{"compound": "Au4Cu2Zn", "space_group": "I4/mmm, no. 139", "method": "r2SCAN", "states at the Fermi level per eV per atom of its element (Cu 3d)": 0.084, "states at the Fermi level per eV per atom of its element (Au 5d)": 0.057, "states at the Fermi level per eV per atom of its element (Zn 3d)": 0.005}
{"compound": "Fe4MgNiO8", "space_group": "R3m, no. 160", "method": "r2SCAN+U", "bulk modulus [GPa]": 183}
{"compound": "Pt6Zn5Zr", "space_group": "Cmmm, no. 65", "method": "r2SCAN", "electrons per atom (filled shells, Zr 4d)": 3.1, "band centre from the Fermi level (filled shells, Zr 4d) [eV]": -3.82, "electrons per atom (filled shells, Pt 5d)": 9.2, "band centre from the Fermi level (filled shells, Pt 5d) [eV]": -3.74, "electrons per atom (filled shells, Zn 3d)": 10, "band centre from the Fermi level (filled shells, Zn 3d) [eV]": -7.62}
{"compound": "Bi4Fe5O15Sr", "space_group": "P1, no. 1", "method": "r2SCAN+U", "effective density of valence states at 300 K [per cm³]": 8.7e+19, "distance to the next valence band of its spin [eV]": 0.00, "distance to the valence top of the other spin [eV]": 0.06}
{"compound": "Bi2SnY", "space_group": "P4/mmm, no. 123", "method": "r2SCAN+rVV10", "volume [Å³/atom]": 28.8}
{"compound": "Br5NaOs", "space_group": "C2/c, no. 15", "method": "r2SCAN+rVV10 shifted to the HSE06 gap", "refractive index at 589 nm (along b)": 2.47, "refractive index at 589 nm (nearly perpendicular to the bc plane)": 2.48, "refractive index at 589 nm (at 4° from c)": 2.95}
{"compound": "CaMg2Sn2Sr", "space_group": "P3m1, no. 156", "method": "r2SCAN", "interband ε2 (3 eV)": 15, "interband ε2 (5 eV)": 4.9}
{"compound": "Fe6Mn6Zr", "space_group": "Cm, no. 8", "method": "r2SCAN", "site moments (Zr) [μB]": -0.63}
{"compound": "CuLa2Zn", "space_group": "Fm-3m, no. 225", "method": "r2SCAN", "colour CIELAB (L*)": 81, "colour CIELAB (a*)": -4, "colour CIELAB (b*)": 2, "colour CIELAB (C*)": 5}
{"compound": "IrSn3V12", "space_group": "Pmmm, no. 47", "method": "r2SCAN", "largest spin moment within a sphere [μB]": 1.19}
{"compound": "BaSr2Au2", "space_group": "P4/mbm", "method": "r2SCAN", "formation energy [eV/atom]": -0.64}
{"compound": "ZrNbO4F", "space_group": "P2221", "method": "HSE06", "calculated band gap [eV]": 4.71}
{"compound": "Al5Pt3Sr2", "space_group": "Ibam, no. 72", "method": "r2SCAN", "field gradient Vzz (Sr) [×10²¹ V/m²]": 1.71, "field gradient's asymmetry (Sr)": 0.01, "quadrupole coupling size (Sr) [MHz]": 12.6, "highest NQR line (Sr) [MHz]": 2.10}
{"compound": "AsO3Y", "space_group": "P2_1/m, no. 11", "method": "r2SCAN + spin-orbit coupling", "valence spin splitting [meV]": 0.00, "valence spin splitting coefficient α [eV Å]": 0.00, "conduction spin splitting [meV]": 0.00, "conduction spin splitting coefficient α [eV Å]": 0.00}
{"compound": "Fe5Sn", "space_group": "P-3m1", "method": "r2SCAN", "states at the Fermi level [per eV per atom]": 0.56}
{"compound": "GeO28S8Sr2", "space_group": "P2_1/c, no. 14", "method": "r2SCAN", "field gradient Vzz (Sr) [×10²¹ V/m²]": 3.43, "field gradient's asymmetry (Sr)": 0.82, "quadrupole coupling size (Sr) [MHz]": 25.3, "highest NQR line (Sr) [MHz]": 3.97, "field gradient Vzz (Ge) [×10²¹ V/m²]": 3.58, "field gradient's asymmetry (Ge)": 0.70}